Calculated properties

Task: estimate the MACE-MPA-0 (machine-learned potential) result for monoclinic As₂Ga₄NP (space group Pm, #6).
Answer: E_f -0.3 eV atom⁻¹

Q: What does SevenNet-l3i5 (machine-learned potential) give for orthorhombic Mg₃PbSeTe₃ (space group Pmm2, #25)?
A: The E_f is -0.8 eV atom⁻¹.

Task: estimate the HSE result for tetragonal Nb₃Pt₄ (space group I4/mmm, #139).
Answer: E_f -0.8 eV atom⁻¹

Q: What does MS0 give for monoclinic As₂S₃ (space group C2/m, #12) (remark: doubtful: it includes the strain energy of another functional's geometry)?
A: The E_f is -0.1 eV atom⁻¹.
When As2S3 (α, orpiment, P21/c) is measured, the formation enthalpy is -85.8 kJ/mol (298.15 K).

Q: What does r²SCAN give for monoclinic LuO₄Y (space group Cm, #8)?
A: The E_f is -3.3 eV atom⁻¹.

Task: estimate the PET-OMat-S (machine-learned potential) result for tetragonal Au₆MgPd (space group I4/mmm, #139).
Answer: E_f -0.3 eV atom⁻¹

Task: estimate the LDA result for tetragonal CdCs₂F₆Li (space group I4/mmm, #139) (remark: doubtful: it includes the strain energy of another functional's geometry).
Answer: E_f -2.5 eV atom⁻¹

Q: What does r²SCAN give for Hg3MgSe4 (space group R3m)?
A: The E_f is -0.5 eV atom⁻¹.

Task: estimate the LAK result for LiNbTe2 (space group P63/mmc).
Answer: E_f -0.7 eV atom⁻¹

Task: estimate the HSE result for BaHfV2O8 (space group P-3m1).
Answer: E_f -3.0 eV atom⁻¹

Task: estimate the r²SCAN result for orthorhombic Al₂Co₄InMn (space group Pmmm, #47) (remark: doubtful).
Answer: E_f -0.2 eV atom⁻¹

Q: What does revTPSS give for RbGaBr6 (space group P1) (remark: doubtful: it includes the strain energy of another functional's geometry)?
A: The E_f is -1.0 eV atom⁻¹.

Q: What does GGA-PBEsol give for orthorhombic O₄SiSn (space group P222₁, #17)?
A: The E_f is -2.1 eV atom⁻¹.

Task: estimate the r2SCAN+SOC result for hexagonal Ba₃NP (space group P6₃/mmc, #194).
Answer: E_f -0.9 eV atom⁻¹

Task: estimate the r2SCAN+rVV10 result for SrMgO4 (space group C2) (remark: doubtful: it includes the strain energy of another functional's geometry).
Answer: E_f -1.9 eV atom⁻¹

Task: estimate the vdW-DF2 result for orthorhombic Ba₂GaSi (space group Amm2, #38).
Answer: E_f -0.4 eV atom⁻¹

Task: estimate the r²SCAN result for β-BaO₈P₂Zr.
Answer: E_f -3.1 eV atom⁻¹

Q: What does GGA-PBEsol give for Mg2Zn3S5 (space group Imm2)?
A: The E_f is -1.1 eV atom⁻¹.

Task: estimate the RPA@r2SCAN result for hexagonal B₄HfSc (space group P6/mmm, #191) ((1+1) SL).
Answer: E_f -1.0 eV atom⁻¹

Task: estimate the PBEsol+D3 result for monoclinic CsLiMgO₂ (space group C2/m, #12) (remark: doubtful: it includes the strain energy of another functional's geometry).
Answer: E_f -2.1 eV atom⁻¹

Q: What does LDA give for CaRuCoSi2 (space group I-4m2)?
A: The E_f is -0.7 eV atom⁻¹.

Q: What does r²SCAN give for cubic Ca₄Ni (space group Pm3̄m, #221)?
A: The E_f is 0.0 eV atom⁻¹.

Task: estimate the r2SCAN+D3(BJ)-ATM result for hexagonal OSc₂ (space group P6₃mc, #186).
Answer: E_f -2.1 eV atom⁻¹

Q: What does r²SCAN give for trigonal KLiO₂Zn (space group P3m1, #156)?
A: The E_f is -1.7 eV atom⁻¹.